Crystal & System & Functional & Remark & Result \\
\hline
monoclinic (P21/c) Hf0.5Zr0.5O2 with Sr on 3.12% of the cation sites, compensating vacancies on 1.56% of the O sites and uncompensated vacancies on 3.12% of the O sites & stress-free, one quasi-random Zr16Hf15SrO61 cell & LDA & not checked against measurements & tr(ε^S)/3 (static, relative) 19.6; direction-averaged optical permittivity 6.06; smallest principal static relative permittivity, strain-clamped 16.0; intermediate principal low-frequency dielectric constant at constant strain, ionic plus electronic 20.0; largest principal static dielectric constant at fixed strain 22.9 \\
ZrO2 in the tetragonal P42/nmc phase with 3.12% aluminum and 3.12% vanadium substitution on the cation sublattice & zero external stress, random alloy modelled by one Zr30AlVO64 SQS & LDA & the same calculation in r2SCAN+rVV10 missed its lab check & tr(ε^S)/3 (static, relative) 37.4; smallest principal static relative permittivity, strain-clamped 23.4; intermediate principal low-frequency dielectric constant at constant strain, ionic plus electronic 41.1; largest principal static dielectric constant at fixed strain 47.6 \\